First-principles data

With transition-state theory on rev-vdW-DF2//r²SCAN+rVV10, we obtain for methoxo(methyl)bis(methylcyclopentadienyl)hafnium adsorbed on amorphous HfO2 bearing 6.7 fluorine atoms per square nanometer (1.19 nm² surface unit cell) (remark: not checked against measurements; one patch of a glass that a learned potential made; the slab has a lower form) an activation energy of non-dissociative desorption at 250 °C (Arrhenius) of 1.45 eV, a log10 of the rate constant for non-dissociative desorption in s⁻¹ at 150 °C of 3.3, a log10 of the rate constant for non-dissociative desorption in s⁻¹ at 250 °C of 6.6, a log10 of the rate constant for non-dissociative desorption in s⁻¹ at 350 °C of 8.8 and a log10 of the rate constant for non-dissociative desorption in s⁻¹ at 450 °C of 10.4.